Calculated properties

optB88-vdW//r2SCAN+rVV10 gives the reaction [C2H5O]* + HfCl4 → Cl* + [C2H5O]HfCl3 at a full inhibitor layer of ethanol (bound by EtOH → C2H5O* + ½ H2; 5.7 per nm²) on pristine Ru(0001) (1.57 nm² cell) (remark: not checked against measurements; the separated products may be too high) a reaction energy (from the separated reactants to the separated products) of -0.06 eV.
optB88-vdW//r2SCAN+rVV10 predicts that the reaction Mo(CO)6 → Mo(CO)5* + CO* at a full inhibitor layer of benzotriazole (bound by benzotriazole → C6H5N3*; 2.0 per nm²) on pristine Mo(110) (1.54 nm² cell) (remark: not checked against measurements; the inhibitors move aside, over an unknown barrier) has a reaction energy (from the separated reactants to the adsorbed products) of -1.65 eV.